Computed values

the aqueous reaction HBr + Ge(OH)3(OGe(OH)3) → GeBr(OH)3 + Ge(OH)4, undissociated molecules at 1 mol/L in pure water, no explicit solvent by DLPNO-CCSD(T)/CBS//B3LYP-D4 plus ωB97M-V/SMD solvation (remark: checked against only a few measurements) -> G(products) − G(reactants) at 25 °C -36.2 kJ mol⁻¹
4H-silicon carbide, silicon interstitial (Siᵢ), N↑ − N↓ equivalent to 1 μB at q = +3 and 0 μB at q = +2 by DD-r2SCAN (remark: one charge is never the lowest (negative U); such barriers missed their lab check, and real ones can be far lower) -> E_b,p (classical, CC diagram, q = +2 before capture) 0.27 eV, non-radiative hole-capture barrier by Marcus theory, starting from charge state +2 0.30 eV
cubic zirconium nitride (ZrN) [Fm3̄m], C trapped at a vacancy of Zr by PBEsol on rescaled r2SCAN geometries (remark: not checked against measurements) -> base-10 logarithm of the number of vacancies per host atom needed to bind half of the carbon atoms at 100 °C -13.7, base-10 logarithm of the number of vacancies per host atom needed to bind half of the carbon atoms at 400 °C -7.5, base-10 logarithm of the number of vacancies per host atom needed to bind half of the carbon atoms at 800 °C -4.7
substitutional B on the Ta site in amorphous Ta₂N, mean of the per-site values by DFT-r2SCAN (remark: a learned potential made the glass) -> Bader charge of B 0.36 e, V_Bader(B) 8.3 Å³, B magmom 0.0 Bohr magnetons, distance from B to its nearest neighbor 1.48 Å
unsupported 8-cation-layer (110) slab cleaved from ferroelectric o-HfO₂ (Pca21), polar axis ∥ c, uncapped, with in-plane lattice relaxation, areas quoted as cut by HSE06 on r2SCAN+rVV10 geometries (remark: not checked against measurements; the k-mesh can miss a band edge) -> ionization energy averaged over both surfaces 6.66 eV, EA (average of both surfaces) 1.44 eV, computed band-gap energy (counting any surface states) 5.21 eV
acac* + H₂O* → Hacac* + OH* on Co(0001), Hacac: acetylacetone (enol), acac: acetylacetonate by r2SCAN+rVV10//rev-vdW-DF2 (remark: the same calculation in rev-vdW-DF2 missed its lab check) -> reaction barrier referenced to the separately adsorbed reactants 0.62 eV
the gas-phase dissociative electron attachment e⁻ + TiCl(OEt) → TiCl⁻ + OEt by B2GP-PLYP-D3(BJ)//ωB97X-D3(BJ) (remark: not checked against measurements; a structure keeps a stray imaginary mode) -> reaction threshold energy from thermochemistry at 0 K 3.82 eV
Zr-doped Pca21 HfO₂, 25% of cation sites, with (010)-layered dopants occupying adjacent cation planes in sequence, stress-free Hf₂₄Zr₈O₆₄ cell, monodomain, 1 = long axis, 3 = polarization direction with fluorite as the nonpolar reference by DFT (LDA) (remark: not checked against measurements) -> piezoelectric strain constant d33 -2.8 pm/V, piezoelectric strain constant d31 -1.2 pm/V, piezoelectric strain constant d32 -2.0 pm/V, piezoelectric strain constant d15 -1.7 pm/V, piezoelectric strain constant d24 7.7 pm/V, clamped-film piezoelectric coefficient d33,f along c -3.93 pm/V
180° wall between polar domains on the (314̄0) plane of wurtzite AlN, kinked IDB*, kink spacing 3½ cells, migrating by kink motion, +1% biaxial strain perpendicular to the polar axis by r2SCAN+rVV10 (remark: not checked against measurements; small changes of the gap are unreliable) -> computed band-gap energy (of a single domain, on the supercell's k-mesh) 4.68 eV, computed band-gap energy (with the walls, on the supercell's k-mesh) 4.56 eV, valence band maximum relative to that of a single domain 0.09 eV, change in conduction band minimum from the single-domain value -0.03 eV
hydroxylated α-cristobalite SiO₂(101) with 4.9 single silanols per nm², reaction O-AlMe2* + H → O-AlMe* + CH4 (ligand's removal by a hydrogen atom; following O-H* + AlMe3 → O-AlMe2* + CH4; the grafted Al is bonded to one O and one OH of the surface), lateral cell area of 1.63 nm² by rev-vdW-DF2//r2SCAN+rVV10 (remark: not checked against measurements) -> ΔE_ads before reaction (negative if bound) -0.10 eV, energy of the separated products relative to the separated reactants -1.12 eV, energy of reaction from isolated reactants to adsorbed products, before any product desorbs -1.31 eV, ΔE_des of the gaseous product 0.19 eV
orthorhombic disilicon dinitride oxide (Si₂N₂O) [Cmc2₁], oxygen antisite on the nitrogen site next to a missing silicon atom (O_{N}–v_{Si}), charge -2, spin 1/2, about C1 symmetry, nucleus: Si with 3 N at 1.64 to 1.77 Å and 1 O at 1.65 Å, 3.08 Å from the atom with the most spin by DFT-HSE06 (remark: the isotropic part lacks core polarization) -> weakest principal silicon-29 hyperfine coupling 9.58 MHz, ²⁹Si principal hyperfine coupling constant (intermediate in magnitude) 10.1 MHz, largest-magnitude principal value of the ²⁹Si hyperfine tensor 11.4 MHz
gaseous GeCl4, name: germanium tetrachloride by PBE0-D3(BJ)//ωB97X-D3(BJ) (remark: not checked against measurements) -> adiabatic ionization potential 11.15 eV, E(neutral) − E(anion) with both at the neutral equilibrium geometry 0.79 eV, adiabatic electron affinity (EA_a) 1.98 eV, vertical detachment energy of the anion 3.56 eV
cubic tungsten (W) [Im3̄m], Be on W's site at the top of the slip by 1/2[1-11] on (110) by DFT-r2SCAN (remark: not checked against measurements; the reference site may not be converged) -> segregation energy at the site closest to the fault plane (negative = bound) -0.765 eV, change in fault energy per 1% of sites, estimated for a dilute random solid solution -34.7 mJ/m²
amorphous SiCN:H dielectric whose H atomic fraction is 39% (represented by Si₃₆N₂₂C₂₈H₅₄), one triplet O2 molecule by transition-state theory on r2SCAN on r2SCAN+rVV10 geometries (remark: not checked against measurements; the glass is a bond-switching model; the search can miss sites where the gas takes an electron or reacts; uncertain by an order of magnitude or more; a real film may be far more permeable) -> lg P at 25 °C (permeability P in mol/(m·s·Pa), dilute permeant, median over 5 cells) -23.2, lg P at 200 °C (permeability P in mol/(m·s·Pa), dilute permeant, median over 5 cells) -20.1, lg P at 400 °C (permeability P in mol/(m·s·Pa), dilute permeant, median over 5 cells) -18.5
a-InGaZnO (In:Ga:Zn = 2:3:1), Ga atom (neighbours O at 1.84, 1.86, 1.89 and 1.95 Å; nearest metal Zn at 2.83 Å), melt-quench model no. 2, without defects by r2SCAN ΔSCF (remark: not checked against measurements; a learned potential made the glass) -> XPS chemical shift ΔE_b of the Ga 2p level relative to its mean in the defect-free film 0.50 eV
the gas-phase reaction Al(CH3)2F → Al(CH3)F + CH3 by a collision-limit estimate on PBE0-D3(BJ) with Lindemann falloff (remark: not checked against measurements) -> log10 of the upper limit to the rate constant in s⁻¹ at 300 °C in 100 Pa of N₂ -12.6
180° wall between polar domains on the (112̄0) plane of wurtzite ZnS, armchair inversion domain boundary, +4% biaxial strain perpendicular to the c axis by LDA on r2SCAN+rVV10 geometries (remark: not checked against measurements) -> wall energy 146.1 mJ/m², Peierls barrier of the domain wall per unit area 116.1 mJ/m²
gaseous WOI2, name: diiodooxotungsten by PBE0-D3(BJ)//ωB97X-D3(BJ) (remark: not checked against measurements; probably a little low, as the bonds to iodine come out too short) -> E(neutral) − E(anion) with both at the neutral equilibrium geometry 1.88 eV, vertical detachment energy of the anion 1.99 eV
SiClF* → SiF* + Cl* on the Si-terminated NiSi₂(111) surface by harmonic transition-state theory on rev-vdW-DF2 (remark: this method missed its lab check on barriers) -> log10 of the forward rate coefficient in s⁻¹ at 200 °C 9.9, log10 of the forward rate coefficient in s⁻¹ at 300 °C 10.4, log10 of the forward rate coefficient in s⁻¹ at 400 °C 10.7, log10 of the reverse rate constant in s⁻¹ at 300 °C, per site at unit coverages 9.1
hydroxylated m-ZrO₂(1̄11) with 4.5 bridging OH/nm², reaction OH* + aniline → NHPh* + H2O, A = 1.33 nm², P = 10 Pa by transition-state theory on ωB97M-V//r2SCAN+rVV10 (remark: r2SCAN+rVV10 missed its lab check on sticking probabilities) -> decadic logarithm of the reverse reaction rate constant, k in s⁻¹, at 250 °C 12.8, log10 of the reaction probability per surface collision at 250 °C -0.9
cleavage of the Si–Si bond in the Si cluster model Si(SiH₃)₂(OH)-SiH₃ by HF in water, 2 additional explicit waters, etchant concentration 1 mol/L, associative mechanism, alternative to the lowest-energy path located by r2SCAN-D4/SMD//B3LYP-D4 (remark: this method missed its lab check) -> free energy of activation ΔG_act (25 °C, max. rise from reactants or any prior minimum) 105.3 kJ mol⁻¹
H adatom on Ru(0001) already carrying 3.9 C₂H₅ species/nm², lateral cell area: 1.02 nm² by rev-vdW-DF2 -> net atoms-in-molecules (AIM) charge of the adsorbate -0.26 e, change in surface work function after adsorption 0.01 eV, largest harmonic frequency of the adsorbed species 1114 1/cm
alpha-alumina [R3̄c], zinc dopant on an aluminum site (Zn_{Al}), -1 charge state, 1 × 10²⁰ defects per cm³, excluding scattering by free carriers, isotropic average by r2SCAN + T-matrix and Boltzmann transport (remark: this method missed its lab check on dopants that give free carriers) -> lattice thermal conductivity κ_L at room temperature in the mass-only approximation for defect scattering 35.0 W m-1 K-1
β-silicon nitride, boron dopant on a silicon site next to hydrogen in an interstitial position (B_{Si}–Hᵢ), spin magnetic moments of 1 and 0 μB in charge states -1 and -2, respectively, metastable in charge state -1 by HISS (remark: it has rearranged away from the named sites; one charge is never the lowest (negative U); the pair isn't bound at some charges) -> mass-weighted atomic displacement between the relaxed -1 and -2 charge states 1.00 amu^½ Å, maximum ionic displacement between the -1 and -2 charge states 0.11 Å